Crystal & Space group & Case & Method & Remark & Result & experiment \\
\hline
Au2SiSe3 & Cmc2_1, orthorhombic & in the Au2SiS3 lattice & rVV10 & - & lowest ω_opt(Γ) (< 0 if imaginary) 33.52 cm⁻¹ & - \\
Ba2Sr2Ca4Si3Ge & I4mm, tetragonal & - & PET-OMAD-S (machine-learned potential) & - & lowest ω_opt(Γ) (< 0 if imaginary) 41.92 cm⁻¹ & - \\
K2CaCdSb2 & P-4m2, tetragonal & -1.2% [100] uniaxial strain & HSE06 hybrid DFT & - & lowest ω_opt(Γ) (< 0 if imaginary) 71.98 cm⁻¹ & - \\
Mg3Pt2Au & P4/mmm, tetragonal & -1.5% (110) biaxial strain & DFT (PBEsol) & - & lowest ω_opt(Γ) (< 0 if imaginary) 61.84 cm⁻¹ & - \\
V2Co3 & I4/mmm, tetragonal & at a pressure of 16 GPa & SevenNet-l3i5 (machine-learned potential) & - & lowest ω_opt(Γ) (< 0 if imaginary) 123.3 cm⁻¹ & - \\
KHO & Cmc21 & - & DFT (PBEsol) & - & lowest ω_opt(Γ) (< 0 if imaginary) 74.85 cm⁻¹; average ε∞ 2.566; directionally averaged long-wavelength refractive index 1.602 & KHO (P21/m): refractive index = 1.486 (at 589 nm, least principal value) \\
BaSrTe2 & P4/mmm & at 1 GPa & r2SCAN meta-GGA & - & lowest ω_opt(Γ) (< 0 if imaginary) 44.49 cm⁻¹; directionally averaged lattice thermal conductivity κL at room temperature 7.001 W m⁻¹ K⁻¹; lattice thermal conductivity perpendicular to the c axis at room temperature 7.280 W m⁻¹ K⁻¹; κph ∥ c at room temperature 6.444 W m⁻¹ K⁻¹; directionally averaged lattice thermal conductivity at room temperature without isotope scattering 7.181 W m⁻¹ K⁻¹ & - \\
LaAgMgCd4 & P4/mmm, tetragonal & - & HSE12s & - & lowest ω_opt(Γ) (< 0 if imaginary) 26.12 cm⁻¹ & - \\
WSeCl4 & P-1 & - & PET-OMAD-S+D3(BJ) (machine-learned potential) & - & lowest ω_opt(Γ) (< 0 if imaginary) 45.80 cm⁻¹ & - \\
Ca2BiSb2 & Immm, orthorhombic & (100) in-plane biaxial strain of +2.4%, no out-of-plane cell relaxation & rev-vdW-DF2 & - & lowest ω_opt(Γ) (< 0 if imaginary) 46.23 cm⁻¹ & - \\
CdHg3Zn4Te8 & P3m1, trigonal & - & DFT (PBEsol) & - & lowest ω_opt(Γ) (< 0 if imaginary) 14.34 cm⁻¹ & - \\
SrCa3S4 & P4/mmm, tetragonal & - & r2SCAN meta-GGA & - & lowest ω_opt(Γ) (< 0 if imaginary) 75.93 cm⁻¹; average ε∞ 4.503; directionally averaged long-wavelength refractive index 2.122; birefringence Δn (ne − no) 0.001 & - \\
LiNbO3-type zinc metatitanate & R3c, rhombohedral & -4.5% strain along [0001], no Poisson relaxation & r2SCAN meta-GGA & - & lowest ω_opt(Γ) (< 0 if imaginary) 134.1 cm⁻¹; average ε∞ 5.686; directionally averaged long-wavelength refractive index 2.385; birefringence Δn (ne − no) -0.154 & - \\
CdHg2ZnTeS3 & Amm2, orthorhombic & under +4.5% shear between [010] and [001] & DFT (PBEsol) & - & lowest ω_opt(Γ) (< 0 if imaginary) 23.80 cm⁻¹ & - \\
MnRuCoAl & F-43m, cubic & - & HSE06 hybrid DFT & doubtful & lowest ω_opt(Γ) (< 0 if imaginary) 175.9 cm⁻¹ & - \\
Hg2Mg2S3Se & Pmm2, orthorhombic & in the Cd2Mg2S3Se lattice & PET-MAD-S 1.6 (machine-learned potential) & - & lowest ω_opt(Γ) (< 0 if imaginary) 24.68 cm⁻¹ & - \\
LuZr3In2 & P-3m1, trigonal & in the HfZr3In2 lattice & PET-OMat-S (machine-learned potential) & - & lowest ω_opt(Γ) (< 0 if imaginary) 65.00 cm⁻¹ & - \\
PtCuAl2 & P-6m2 & - & SOGGA11 & - & lowest ω_opt(Γ) (< 0 if imaginary) 70.52 cm⁻¹ & - \\
LaCuAs & P63/mmc & on the lattice of LaAgAs & r2SCAN meta-GGA & - & lowest ω_opt(Γ) (< 0 if imaginary) 78.68 cm⁻¹ & - \\
Ru5Ga & Cmmm, orthorhombic & - & DFT (PBEsol) & - & lowest ω_opt(Γ) (< 0 if imaginary) 67.20 cm⁻¹ & - \\
arsenopyrite-type iridium dinitride & - & - & B3LYP+SOC & - & lowest ω_opt(Γ) (< 0 if imaginary) 174.8 cm⁻¹ & - \\
LuCuOTe & P4/nmm, tetragonal & - & vdW-DF2 & - & lowest ω_opt(Γ) (< 0 if imaginary) 35.72 cm⁻¹ & - \\
BaSrBi2O2Se3 & Cm & - & r2SCAN meta-GGA & - & lowest ω_opt(Γ) (< 0 if imaginary) 49.59 cm⁻¹ & - \\
Pt3Au2 & P-3m1, trigonal & - & DFT (PBEsol) & - & lowest ω_opt(Γ) (< 0 if imaginary) 26.56 cm⁻¹ & - \\